Computed values

Calculations on Ba2BiTaS6 [C2/m, No. 12] with r²SCAN+rVV10 yield a mean electron effective mass of 0.24 electron masses.
With r²SCAN+rVV10, we obtain for Rb2TiIBr5 [I4mm, No. 107] a mean electron effective mass of 2.70 electron masses.